Calculated properties

- adsorbed N2H4 on Ir(111) with preadsorbed NH at 3.9 per nm², periodic surface cell of 1.03 square nanometres: rev-vdW-DF2 (remark: the layer has a lower arrangement that the search missed; the search may have missed a lower arrangement of the layer) shortest bond from adsorbate N to surface Ir 2.15 Å, N-H bond length within the adsorbate 1.03 Å, N-N bond length within the adsorbate 1.45 Å